Computed values

DFT-PBEsol predicts that Co (P6_3/mmc) (in uniaxial strain normal to (11-20), lateral lattice held) has a small-strain longitudinal modulus of 417 GPa.